Simulation summary

Compound  Case  Method  Remark  Result
the gas-phase dissociative ionization e⁻ + Rh(MeCp)(CO) → Rh(MeCp) + CO⁺ + 2 e⁻  -  ωB97M-V//ωB97X-D3(BJ)  not checked against measurements; a ground state's spin is unsure  thermochemical threshold at 0 K 16.00 eV
*Al(CH3)2Cl2 → *Al(CH3)2Cl + *Cl on the Al/Co-terminated CoAl(110) facet  -  r2SCAN+rVV10//rev-vdW-DF2  the same calculation in rev-vdW-DF2 missed its lab check; a bond is so stretched that an adsorbate may be little more than its pieces; a pose with a barely broken bond is lower; the slab's lower magnetic state isn't used  reaction barrier measured from the adsorbed reactant 0.36 eV
a 6-atom Au cluster on bare GaAs(110)  lowest form found, unreacted with the surface  r2SCAN+rVV10  this method missed its lab check; may include a change of the surface itself; a larger cell may hold a lower, longer shape; the flat form isn't level  E_detach (one atom to an isolated adatom) 1.13 eV
gas-phase dissociative electron attachment e⁻ + SiH3(OiPr) → SiH2(OiPr)⁻ + H  -  PBE0-D3(BJ)//ωB97X-D3(BJ)  not checked against measurements  thermochemical threshold at 0 K 2.50 eV
bare NiAl(110)  reacted SiH(NMe2)3 (split into C6H18N3Si (on Al and Ni) and H (on Ni)), coverage 1.08 per nm²  r2SCAN on r2SCAN+rVV10 geometries  other products may be lower  Φ (with adsorbate) 3.09 eV
zb-Al0.75Sc0.25N:Y with Y on 2.08% of cation sites  0 GPa, Al35Sc12YN48 quasirandom supercell, single configuration  LDA  not checked against measurements  energy referenced to the wurtzite polymorph 104.5 meV per formula unit
an isolated pair of neutral Ca and Ta atoms  lowest electronic state found, head-on collision, by centre-of-mass energy  scalar-relativistic Hartree-Fock  not checked against measurements; lacks spin-orbit coupling, which matters here  closest-approach distance at 3 eV 2.090 Å; closest-approach distance at 10 eV 1.712 Å; closest-approach distance at 30 eV 1.407 Å; closest-approach distance at 100 eV 1.096 Å
inward diffusion of H at the ferromagnetic Ni(111) surface  2.1 H atoms/nm², from its most stable site up to 2.15 Å deep to that 2.15 to 4.3 Å deep, no tunneling  rev-vdW-DF2 + harmonic transition-state theory  -  base-10 logarithm of the rate constant in s⁻¹ at 200 °C 7.1; base-10 logarithm of the rate constant in s⁻¹ at 300 °C 8.1; base-10 logarithm of the rate constant in s⁻¹ at 400 °C 8.9